Computed values

monoclinic WMo3ReS10 (Cm, monoclinic)
functional: rev-vdW-DF2
density of states within about 0.4 eV of the Fermi level: 0.428 states/eV per atom

tetragonal Ca2IrInN (P4/mmm, tetragonal), Al-on-In substitution, substitution level 1/6
functional: rev-vdW-DF2
density of states within about 0.4 eV of the Fermi level: 0.455 states/eV per atom

orthorhombic Ba2CuO3 (Immm, orthorhombic), Bi-on-Cu substitution, substitution level 1/5
functional: r2SCAN meta-GGA
substitution energy: 0.49 eV

rhombohedral Be2BO3F (R-3c, rhombohedral), Si-on-B substitution, substitution level 1/6
functional: r²SCAN+D3(BJ)
net spin moment of the cell: 1 μB
largest spin moment on one atom: 0.133 μB

(010)-oriented monoclinic Ba3Au4Cu2 surface (C2/m, monoclinic), t_film = 9.2 Å
functional: r2SCAN meta-GGA
mean distance to the nearest neighbour: 2.813 Å
distance between the film's outermost nuclei: 6.918 Å
shortest distance between two atoms: 2.548 Å

SiSe (Cmc21), sheet, 2 layers
functional: HISS
computed smallest direct gap: 1.448 eV
hole mass (harmonic mean over directions): 0.869 m_e

NaZn2GaO4 (I-42m)
functional: MACE-MPA-0+D3(BJ) (machine-learned potential)
energy of formation: -1.80 eV per atom

tetragonal ZrInTe (I4/mmm, tetragonal)
functional: MACE-MPA-0 (machine-learned potential)
elastic constant C44: 40.03 GPa
Poisson's ratio (Hill average): 0.295
longitudinal speed of sound in a polycrystal: 4.151 km/s
transverse speed of sound in a polycrystal: 2.238 km/s
elastic Debye temperature: 256.4 K

(100)-oriented tetragonal Sr2NiO3Cl surface (P4/nmm, tetragonal), t_film = 5.7 Å
functional: HISS
net moment: 0.14 μB per atom

tetragonal Sr2Ag3InGa4 (P-4m2, tetragonal)
functional: r2SCAN meta-GGA
density of states within about 0.4 eV of the Fermi level: 0.441 states/eV per atom

(100)-oriented tetragonal Ga5As3Sb2 surface (I-4m2, tetragonal), t_film = 6.2 Å
functional: SevenNet-l3i5 (machine-learned potential)
surface energy: 0.49 J/m²

(101)-oriented tetragonal YTi2S4I surface (P4/mmm, tetragonal), t_film = 8.3 Å
functional: r2SCAN meta-GGA
remark: doubtful: the cells may differ in a second way, such as a distortion that only some of them made, so their differences needn't come from the stated change
surface energy: 0.12 J/m²

orthorhombic Mg4Mo3WN8 (Imm2, orthorhombic)
functional: DFT-LDA
remark: doubtful: it includes the strain energy of another functional's geometry
energy of formation: -1.53 eV per atom

trigonal MoRu2 (P3m1, trigonal), Mn-on-Mo substitution (site 2 of 4), 25% Mn substitution
functional: GGA-PBEsol
density of states within about 0.4 eV of the Fermi level: 0.925 states/eV per atom

triclinic Mg2Zn3S3O2 (P1, triclinic)
functional: SCAN+rVV10
volume: 16.3 Å³ per atom

BaGaSbF (P4/nmm), (100) surface, 9.6 Å film
functional: HSE06 hybrid DFT
electron affinity: 3.02 eV